Computed values

Cl3 Sn1 Tl1 (space group Cmcm) by r²SCAN+rVV10 shifted to the HSE06 gap => threshold energy for direct absorption of 1 per micrometer 3.17 eV, calculated excess of the optical onset over the energy gap 0.58 eV, threshold energy for direct absorption of 10 per micrometer 3.43 eV, α at 589 nm (direct transitions only) 0.00 per μm, maximum theoretical PV efficiency for a 0.5-micrometer-thick absorber (direct absorption only) 3.4 %
C$_{30}$H$_{28}$N$_{2}$NiS$_{4}$ (space group P$\bar{1}$) by r²SCAN+rVV10 => mean net atomic charge of N from Bader analysis -1.26 e, mean net atomic charge of H from Bader analysis 0.05 e, mean net atomic charge of Ni from Bader analysis 0.56 e, mean net atomic charge of C from Bader analysis 0.03 e, mean net atomic charge of S from Bader analysis -0.09 e